Calculations on the reactant complex of the gas-phase protolysis MoO2Cl2 + HCOOH → MoO2(HCOO)Cl + HCl (singlet) with r2SCAN-D4//ωB97X-D3(BJ) (remark: not checked against measurements) yield a relative enthalpy at 298 K (vs. separated reactants) of -43.9 kJ mol⁻¹.
Calculations on the reactant complex of the gas-phase abstraction Mo(N(CH3)2)4 + OH → Mo(CH3NCH2)(N(CH3)2)3 + H2O (total electron spin 1/2) with ωB97M-V//ωB97X-D3(BJ) (remark: not checked against measurements) yield a relative enthalpy at 298 K (vs. separated reactants) of -273.9 kJ mol⁻¹.
With PBE0-D3(BJ)//ωB97X-D3(BJ), we obtain for the reactant complex of the gas-phase ligand exchange TaBr5 + Al(C2H5)3 → Ta(C2H5)Br4 + Al(C2H5)2Br (singlet) (remark: not checked against measurements) a relative enthalpy at 298 K (vs. separated reactants) of -46.9 kJ mol⁻¹.
With r2SCAN-D4//ωB97X-D3(BJ), we obtain for the reactant complex of the gas-phase reaction Si(CH3)3(N(CH3)2) + Si(OH)(CH3)(OSiH3)2 → Si(CH3)(OSiH3)2(OSi(CH3)3) + HN(CH3)2 (singlet; second reactant: a molecular model of a silanol beside a methyl; surface modeled: a low-k organosilicate) (remark: not checked against measurements) a relative enthalpy at 298 K (vs. separated reactants) of -50.9 kJ mol⁻¹.
With PW6B95-D3(BJ)//ωB97X-D3(BJ) (ωB97X-V for some structures), we obtain for the product complex of the gas-phase ligand exchange WOF4 + AlCl3 → WOClF3 + AlCl2F (singlet) (remark: not checked against measurements) a relative enthalpy at 298 K (vs. separated reactants) of -130.1 kJ mol⁻¹.
Calculations on the reactant complex of the gas-phase reaction Si(CH3)3(N(CH3)2) + B(OH)(OSiH3)2 → Si(CH3)3(OB(OSiH3)2) + HN(CH3)2 (singlet; second reactant: a molecular model of boron's hydroxyl; surface modeled: silica) with PW6B95-D3(BJ)//ωB97X-D3(BJ) (remark: not checked against measurements) yield a relative enthalpy at 298 K (vs. separated reactants) of -37.0 kJ mol⁻¹.
With PW6B95-D3(BJ)//ωB97X-D3(BJ), we obtain for the pre-reaction complex of the gas-phase ligand exchange NbBr$_{5}$ + SiH$_{3}$N(CH$_{3}$)$_{2}$ → Nb(N(CH$_{3}$)$_{2}$)Br$_{4}$ + SiH$_{3}$Br (spin singlet) (remark: not checked against measurements) a relative enthalpy at 298 K (vs. separated reactants) of -67.8 kJ mol⁻¹.
With PBE0-D3(BJ)//ωB97X-D3(BJ), we obtain for the product complex of the gas-phase reaction Hf(N(CH3)2)3Cp + SiH3NHSiH3 → Hf(N(SiH3)2)(N(CH3)2)2Cp + HN(CH3)2 (singlet; second reactant: a molecular model of an imide bridge; surface modeled: silicon nitride) (remark: not checked against measurements) a relative enthalpy at 298 K (vs. separated reactants) of -64.4 kJ mol⁻¹.